Computed values

r2SCAN predicts that neutral V_Pt (site 5 of 5) in tetragonal NbMnPt14 (space group No. 123) (periodic cell with 32 atoms) has a mean density of states in a window of roughly ±0.4 eV centred on E_F of 0.947 states/eV per atom, a spin polarization around the Fermi energy of 6.12 % and a maximum spin magnetic moment on a single atom of 4.183 Bohr magnetons.
HISS gives tetragonal Pd9CuBi2 (space group No. 123) a mean density of states in a window of roughly ±0.4 eV centred on E_F of 0.392 states/eV per atom.
HSE06 gives Co_Fe in tetragonal CrFe2AlC (space group No. 123) (1/12 substitution) (remark: doubtful: the cell isn't fully relaxed) a mean density of states in a window of roughly ±0.4 eV centred on E_F of 0.285 states/eV per atom, a spin polarization around the Fermi energy of -8.57 %, a net magnetic moment of the simulation cell (spin only) of 42.22 Bohr magnetons and a maximum spin magnetic moment on a single atom of 2.845 Bohr magnetons.
HSE06 gives Pb_Al (site 1 of 3) in tetragonal Sr2Ag3ZnAl4 (space group No. 115) (x_Pb = 12.5%) a mean density of states in a window of roughly ±0.4 eV centred on E_F of 0.394 states/eV per atom.
PBEsol predicts that Zn_Pd (site 1 of 2) in trigonal Co3PtPd2 (space group No. 156) (x_Zn = 25%) has a mean density of states in a window of roughly ±0.4 eV centred on E_F of 1.030 states/eV per atom, a spin polarization around the Fermi energy of -58.33 %, a net magnetic moment of the simulation cell (spin only) of 11.8 Bohr magnetons and a maximum spin magnetic moment on a single atom of 1.949 Bohr magnetons.
HSE06 gives YSc2GaO (space group Cmcm) a mean density of states in a window of roughly ±0.4 eV centred on E_F of 0.551 states/eV per atom and a formation energy referenced to the Cmcm phases of Y3GaO and Sc3GaO of 59.01 meV atom⁻¹.
r2SCAN gives cubic TiV2Ru (space group No. 216) a mean density of states in a window of roughly ±0.4 eV centred on E_F of 1.146 states/eV per atom.
MS1 gives neutral Cu_Rh (next to 1 Cu, 8 Hf and 5 Rh) in tetragonal Hf5Rh4Cu (space group No. 123) (periodic cell with 40 atoms) a mean density of states in a window of roughly ±0.4 eV centred on E_F of 0.756 states/eV per atom.
HSE12s gives cubic perovskite SrFeO3 (space group Pm-3m) a mean density of states in a window of roughly ±0.4 eV centred on E_F of 0.085 states/eV per atom, a spin polarization around the Fermi energy of 98.42 % and a maximum spin magnetic moment on a single atom of 3.878 Bohr magnetons. As measured, it has an ordered moment of 2.7 μB (cubic perovskite, for Fe, spiral order, near-stoichiometric oxygen).
r2SCAN+D3(BJ)-ATM predicts that Sr substituting for Ba in Ba2CdReO6 (space group Fm-3m) (1 in 8) has a mean density of states in a window of roughly ±0.4 eV centred on E_F of 0.352 states/eV per atom, a spin polarization around the Fermi energy of 92.30 %, a net magnetic moment of the simulation cell (spin only) of 4 Bohr magnetons and a maximum spin magnetic moment on a single atom of 0.550 Bohr magnetons.
r2SCAN predicts that orthorhombic BaVNiAsP (space group No. 20) has a mean density of states in a window of roughly ±0.4 eV centred on E_F of 0.459 states/eV per atom, a spin polarization around the Fermi energy of 42.40 %, a maximum spin magnetic moment on a single atom of 1.470 Bohr magnetons and a formation energy referenced to the I-4m2 phases of BaVNiP2 and BaVNiAs2 of 2.319 meV atom⁻¹.
HSE06 gives orthorhombic Fe2Co3Ir7 (space group No. 65) a mean density of states in a window of roughly ±0.4 eV centred on E_F of 0.539 states/eV per atom, a spin polarization around the Fermi energy of 12.32 %, a maximum spin magnetic moment on a single atom of 3.581 Bohr magnetons and a formation energy referenced to the Cmmm phases of Fe5Ir7 and Co5Ir7 of -51.99 meV atom⁻¹.
HISS predicts that cubic Ti6Ir7Al16 (space group No. 225) has a mean density of states in a window of roughly ±0.4 eV centred on E_F of 0.393 states/eV per atom.
r2SCAN gives neutral H_i in tetragonal Y3Al2 (space group No. 127) (periodic cell with 30 atoms) a mean density of states in a window of roughly ±0.4 eV centred on E_F of 0.986 states/eV per atom.
PBEsol predicts that P_O (next to 4 Lu) in pyrochlore Lu2Ir2O7 (1/28 substitution) has a mean density of states in a window of roughly ±0.4 eV centred on E_F of 0.436 states/eV per atom.
r2SCAN predicts that a neutral Ge-on-Ca antisite in Ca2Pd4Ge3Si (space group P-4m2) (30-atom cell) has a mean density of states in a window of roughly ±0.4 eV centred on E_F of 0.425 states/eV per atom.
r2SCAN+rVV10 gives V substituting for Mo in Nb3Mo (space group Fm-3m) (1 in 8) a mean density of states in a window of roughly ±0.4 eV centred on E_F of 1.103 states/eV per atom.
r2SCAN gives Na_Sr in K2NiF4-type Sr2VO4 (1/10 substitution) a mean density of states in a window of roughly ±0.4 eV centred on E_F of 0.257 states/eV per atom, a spin polarization around the Fermi energy of 90.29 %, a net magnetic moment of the simulation cell (spin only) of 3.949 Bohr magnetons and a maximum spin magnetic moment on a single atom of 0.724 Bohr magnetons.
r2SCAN+rVV10 gives Ga_Zn in trigonal ScCo2ZnGe2 (space group No. 164) (1/6 substitution) a mean density of states in a window of roughly ±0.4 eV centred on E_F of 0.609 states/eV per atom.
PBEsol predicts that Li_Ag in rhombohedral AgCu3 (space group No. 166) (x_Li = 25%) has a mean density of states in a window of roughly ±0.4 eV centred on E_F of 0.296 states/eV per atom.
HSE06 gives hexagonal Ti3Pd2PtIn3 (space group No. 189) a mean density of states in a window of roughly ±0.4 eV centred on E_F of 0.288 states/eV per atom, a spin polarization around the Fermi energy of 1.53 %, a shear modulus (VRH average) of 55.68 GPa, a Hill-averaged Young's modulus of 146.5 GPa, an elastic constant C11 of 232.1 GPa and an elastic constant C12 of 113.5 GPa.
vdW-DF-cx predicts that rhombohedral Mn2Al5 (space group No. 166) has a mean density of states in a window of roughly ±0.4 eV centred on E_F of 0.444 states/eV per atom.
r2SCAN predicts that hexagonal CaNiCu4 (space group No. 187) has a mean density of states in a window of roughly ±0.4 eV centred on E_F of 0.354 states/eV per atom.
HSE06 predicts that TaTiV3Cu (space group R3m) has a mean density of states in a window of roughly ±0.4 eV centred on E_F of 0.836 states/eV per atom and a formation energy referenced to the R-3m phases of Ti2V3Cu and Ta2V3Cu of 5.223 meV atom⁻¹.
HSE06 predicts that Hf_Zr (14-fold site) in orthorhombic Zr3AlN (space group No. 63) (x_Hf = 5.56%) has a mean density of states in a window of roughly ±0.4 eV centred on E_F of 0.418 states/eV per atom.
BEEF-vdW predicts that tetragonal Ta5Ti6NbAl12 (space group No. 139) has a mean density of states in a window of roughly ±0.4 eV centred on E_F of 0.684 states/eV per atom.
r2SCAN predicts that neutral Si_Ni (site 3 of 4) in tetragonal TaNi9Si2 (space group No. 123) (periodic cell with 48 atoms) has a mean density of states in a window of roughly ±0.4 eV centred on E_F of 0.537 states/eV per atom.
r2SCAN gives a neutral Sn vacancy in Y6GaSn2 (space group P-62m) (27-atom cell) a mean density of states in a window of roughly ±0.4 eV centred on E_F of 1.239 states/eV per atom.
r2SCAN predicts that Ag substituting for Sc in Sc2C (space group P-3m1) (12.5% Ag) has a mean density of states in a window of roughly ±0.4 eV centred on E_F of 0.434 states/eV per atom.
PBEsol gives Rb substituting for Ba in Ba2Ti6O13 (space group C2/m) (1 in 4) a mean density of states in a window of roughly ±0.4 eV centred on E_F of 0.304 states/eV per atom.
HSE06 predicts that neutral Co_Fe in tetragonal Zr4FeCo (space group No. 97) (periodic cell with 24 atoms) has a mean density of states in a window of roughly ±0.4 eV centred on E_F of 0.681 states/eV per atom.
PBEsol predicts that In_Ge (9-fold site) in orthorhombic Y5Ge3 (space group No. 69) (1/12 substitution) has a mean density of states in a window of roughly ±0.4 eV centred on E_F of 1.034 states/eV per atom.